First-principles data

At the PBEsol ΔSCF on r2SCAN+rVV10 geometries level, a surface Ru atom (bonded to O and 9 Ru, and to O of the adsorbate; 1.1 Å below the adsorbate-free surface's top heavy atom) beside intact adsorbed (3-aminopropyl)triethoxysilane on (2×2)-O/Ru(0001) (0.25 ML, hcp hollow) (coverage = 0.57/nm2) (remark: its lab check passed, but had no case like this) shows a BE(Ru 3d5/2) relative to the Fermi edge with single-line experimental calibration of 280.14 eV and an E$_B$(Ru 3d5/2) − E$_B$(substrate Ru 3d5/2) of 0.15 eV.